Calculated properties

According to r²SCAN, a neutral Cu vacancy (site 1 of 2) in Cu2In2SiS6 (Cc) (44-atom cell) (remark: doubtful) has a net μ_spin per cell of 0.375 Bohr magnetons and a largest on-site spin moment of 0.157 Bohr magnetons.
At the r²SCAN level, Lu_{Ba} in NiAs-type BaO (#194) (Lu doping level: 4.17%) (remark: doubtful) shows a net μ_spin per cell of 0.000 Bohr magnetons and a largest on-site spin moment of 0.000 Bohr magnetons.
At the GGA-PBEsol level, Te_{In} (site 1 of 2) in VInO4-I (Te doping level: 25%) shows a net μ_spin per cell of 1 Bohr magnetons and a largest on-site spin moment of 0.168 Bohr magnetons.
At the r2SCAN+D3(BJ)-ATM level, Re_{Sr} in SnSr2O4 (#138) (1 of 8 replaced) shows a net μ_spin per cell of 3 Bohr magnetons.
According to r²SCAN, Ni_{Cu} in Cu2Ba2SSe2 (#12) (1 of 8 replaced) has a net μ_spin per cell of 1 Bohr magnetons and a largest on-site spin moment of 0.883 Bohr magnetons.
According to BEEF-vdW, Br_{O} (2-fold site) in wolframite-type MoZnO4 (1 of 16 replaced) has a net μ_spin per cell of 1 Bohr magnetons and a largest on-site spin moment of 0.777 Bohr magnetons.
At the r²SCAN level, a neutral Li interstitial in CsVS2O8 (P-3) (36-atom cell) shows a net μ_spin per cell of 7 Bohr magnetons and a largest on-site spin moment of 1.917 Bohr magnetons.
At the GGA-PBEsol level, F_{i}× in CrSrF5 (#15) (supercell of 28 atoms) shows a net μ_spin per cell of 11 Bohr magnetons and a largest on-site spin moment of 2.386 Bohr magnetons.
According to GAM, Ta substituting for Hf (site 3 of 4) in Hf4SSe7 (Pm) (1 in 8) (remark: doubtful) has a net μ_spin per cell of 1 Bohr magnetons and a largest on-site spin moment of 0.485 Bohr magnetons.
At the GGA-PBEsol level, a neutral H interstitial in Na4FeO3 (Cc) (48-atom cell) shows a net μ_spin per cell of 23 Bohr magnetons and a largest on-site spin moment of 3.129 Bohr magnetons.
At the r²SCAN level, Mn_{Cr} in HfCrCN (#8) (1 of 8 replaced) (remark: doubtful) shows a net μ_spin per cell of 0.500 Bohr magnetons and a largest on-site spin moment of 3.110 Bohr magnetons.
At the r²SCAN level, F_{S} (next to 4 Zn) in Zn4CdS2Se3 (#44) (1 of 6 replaced) shows a net μ_spin per cell of 1 Bohr magnetons and a largest on-site spin moment of 0.107 Bohr magnetons.
According to rMS-RPBEl, V_{Co}× in AlNiCoFe (#216) (supercell of 32 atoms) (remark: doubtful) has a net μ_spin per cell of 39.21 Bohr magnetons.
According to DSH, Hf_{La} in IrLaH6 (#166) (1 of 4 replaced) (remark: doubtful) has a net μ_spin per cell of 0.250 Bohr magnetons and a largest on-site spin moment of 0.129 Bohr magnetons.
According to GGA-PBEsol, Ge_{P} in ScNaP2S6 (#43) (Ge doping level: 12.5%) has a net μ_spin per cell of 1 Bohr magnetons and a largest on-site spin moment of 0.079 Bohr magnetons.
According to GGA-PBEsol, V_{Ag}× in AuAgRb2H6 (#139) (supercell of 40 atoms) has a net μ_spin per cell of 1 Bohr magnetons and a largest on-site spin moment of 0.113 Bohr magnetons.
At the MVS level, a neutral S-on-Sb antisite in SbSBr (Pnma) (24-atom cell) shows a net μ_spin per cell of 1 Bohr magnetons and a largest on-site spin moment of 0.279 Bohr magnetons.
At the r2SCAN+D3(BJ)-ATM level, Li_{Sn} in Ruddlesden-Popper SnBa2O4 (#139) (1 of 5 replaced) shows a net μ_spin per cell of 3 Bohr magnetons and a largest on-site spin moment of 0.706 Bohr magnetons.
According to r²SCAN, Zr_{Bi} in a sheet of Bi2Sb2S3Te3 (1 of 4 replaced) (remark: doubtful) has a net μ_spin per cell of 0.333 Bohr magnetons and a largest on-site spin moment of 0.041 Bohr magnetons.
According to r2SCAN+D4, a neutral Zn vacancy in Zn4SSe3 (P-43m) (32-atom cell) (remark: doubtful: the moment doesn't fit the electron count, so bands are partly filled on this k-mesh) has a net μ_spin per cell of 0.889 Bohr magnetons and a largest on-site spin moment of 0.130 Bohr magnetons.
At the r2SCAN+D3(BJ) level, V_{In}× (next to 2 As, 1 P and 1 Sb) in In5P3AsSb (#8) (supercell of 30 atoms) shows a net μ_spin per cell of 1 Bohr magnetons and a largest on-site spin moment of 0.170 Bohr magnetons.
According to DFT-LDA, Sr_{Rb} in Ca2KRbSb2 (#99) (1 of 4 replaced) (remark: doubtful) has a net μ_spin per cell of 0.002 Bohr magnetons and a largest on-site spin moment of 0.000 Bohr magnetons.
At the r2SCAN+SOC level, Eu_{Mg}× in Mg2EuH6 (#123) (supercell of 36 atoms) (remark: doubtful) shows a net μ_spin per cell of 34.89 Bohr magnetons, a largest on-site spin moment of 6.544 Bohr magnetons and a magnitude of the largest atomic orbital magnetic moment of 0.190 Bohr magnetons.
According to DFT-LDA, Cu_{i}× in zinc blende TiC (#216) (supercell of 54 atoms) (remark: doubtful) has a net μ_spin per cell of 0.000 Bohr magnetons and a largest on-site spin moment of 0.000 Bohr magnetons.
At the MS-PBEl level, Bi substituting for Mg (site 1 of 3) in wadsleyite (Mg2SiO4) (Imma) (1 in 8) shows a net μ_spin per cell of 0.999 Bohr magnetons and a largest on-site spin moment of 0.374 Bohr magnetons.
At the r2SCAN+D3(BJ) level, Br_{Se} (site 3 of 5) in Sn2Hf2S3Se5 (#156) (1 of 15 replaced) (remark: doubtful: the moment doesn't fit the electron count, so bands are partly filled on this k-mesh) shows a net μ_spin per cell of 0.556 Bohr magnetons and a largest on-site spin moment of 0.084 Bohr magnetons.
At the GGA-PBEsol level, Li substituting for Mg (site 1 of 2) in Mg3VO4 (Cmmm) (1 in 12) (remark: doubtful) shows a net μ_spin per cell of 0.260 Bohr magnetons and a largest on-site spin moment of 2.038 Bohr magnetons.
At the r²SCAN level, Si_{Al} (site 1 of 6) in Al6In2As7Sb (#156) (1 of 18 replaced) (remark: doubtful) shows a net μ_spin per cell of 0.229 Bohr magnetons and a largest on-site spin moment of 0.045 Bohr magnetons.
According to r2SCAN+D3(BJ)-ATM, a neutral V vacancy (4-fold site) in MgV4O10 (P-1) (30-atom cell) has a net μ_spin per cell of 1 Bohr magnetons and a largest on-site spin moment of 0.679 Bohr magnetons.
At the DFT-LDA level, Ga_{Pb} in Pb2RbBr5 (#69) (1 of 8 replaced) shows a net μ_spin per cell of 1 Bohr magnetons and a largest on-site spin moment of 0.441 Bohr magnetons.
At the AM05+U level, Mn_{Sn} in Sn6SiO8 (#216) (Mn doping level: 16.7%) shows a net μ_spin per cell of 5 Bohr magnetons and a largest on-site spin moment of 4.586 Bohr magnetons.
According to GGA-PBEsol, Al_{P} in chalcopyrite-type CuPN2 (1 of 8 replaced) has a net μ_spin per cell of 2 Bohr magnetons and a largest on-site spin moment of 0.204 Bohr magnetons.